At the r²SCAN level, CrMnRh6 [P4/mmm] shows a G of 128 GPa, a Young's modulus (Y) of 324 GPa, a Poisson's ratio ν of 0.26, a ρ of 11 g/cm3, a bulk modulus −V(∂P/∂V) of 228 GPa and a universal elastic anisotropy index of 0.58.
At the r²SCAN level, Al5Rh2Hf [I4/mmm, #139] shows a G of 87.2 GPa, a Young's modulus (Y) of 216 GPa, a Poisson's ratio ν of 0.24, a ρ of 7.04 g/cm3, a bulk modulus −V(∂P/∂V) of 137 GPa and a universal elastic anisotropy index of 0.28.
At the r²SCAN level, Ga3Ni12Fe [P4/mmm, #123] shows a G of 97.5 GPa, a Young's modulus (Y) of 253 GPa, a Poisson's ratio ν of 0.29, a ρ of 9.13 g/cm3, a bulk modulus −V(∂P/∂V) of 205 GPa and a universal elastic anisotropy index of 0.96.
At the r²SCAN+rVV10 level, PaBa2K3S6 [C2/m, #12] shows a G of 19.6 GPa, a Young's modulus (Y) of 49.3 GPa, a Poisson's ratio ν of 0.25, a ρ of 3.75 g/cm3, a bulk modulus −V(∂P/∂V) of 32.5 GPa and a universal elastic anisotropy index of 0.36.
According to r²SCAN, Ni2RuZnN [P4/mmm] has a G of 95.7 GPa, a Young's modulus (Y) of 252 GPa, a Poisson's ratio ν of 0.32, a ρ of 8.89 g/cm3, a bulk modulus −V(∂P/∂V) of 230 GPa and a universal elastic anisotropy index of 0.32.
At the r²SCAN level, FeK2P2S6 [P2_1/c, #14] shows a G of 9.7 GPa, a Young's modulus (Y) of 24.6 GPa, a Poisson's ratio ν of 0.27, a ρ of 2.38 g/cm3, a bulk modulus −V(∂P/∂V) of 14.7 GPa and a universal elastic anisotropy index of 2.4.
Experimentally, ZnP2O6 (amorphous) has a density of 2.88 g/cm³ (melt-quenched glass). According to r²SCAN, ZnP2O6 [Cc, #9] has a G of 17.3 GPa, a Young's modulus (Y) of 44.4 GPa, a Poisson's ratio ν of 0.29, a ρ of 3.11 g/cm3, a bulk modulus −V(∂P/∂V) of 34.0 GPa and a universal elastic anisotropy index of 2.7.
At the r²SCAN level, Rh4FeMg2Ge [P4/mmm, #123] shows a G of 92.1 GPa, a Young's modulus (Y) of 236 GPa, a Poisson's ratio ν of 0.28, a ρ of 8.83 g/cm3, a bulk modulus −V(∂P/∂V) of 179 GPa and a universal elastic anisotropy index of 0.02.
According to r²SCAN, GaMgAg2S4 [I-4, #82] has a G of 12.2 GPa, a Young's modulus (Y) of 34.4 GPa, a Poisson's ratio ν of 0.41, a ρ of 4.09 g/cm3, a bulk modulus −V(∂P/∂V) of 62.5 GPa and a universal elastic anisotropy index of 1.7.
According to r²SCAN, Au2V [Immm, #71] has a G of 43.0 GPa, a Young's modulus (Y) of 117 GPa, a Poisson's ratio ν of 0.36, a ρ of 14.8 g/cm3, a bulk modulus −V(∂P/∂V) of 139 GPa and a universal elastic anisotropy index of 8.1.
According to r²SCAN, HfBiLiS4 [Imma, #74] has a G of 24.5 GPa, a Young's modulus (Y) of 62.7 GPa, a Poisson's ratio ν of 0.28, a ρ of 5.22 g/cm3, a bulk modulus −V(∂P/∂V) of 47.3 GPa and a universal elastic anisotropy index of 0.61.
At the r²SCAN level, NbRhPd2 [P4/mmm] shows a G of 111 GPa, a Young's modulus (Y) of 288 GPa, a Poisson's ratio ν of 0.30, a ρ of 11.3 g/cm3, a bulk modulus −V(∂P/∂V) of 234 GPa and a universal elastic anisotropy index of 0.38.